First-principles data

Calculations on a sheet of HfZrSn2Se8 with GGA-PBEsol yield a formation energy of -0.79 eV per atom.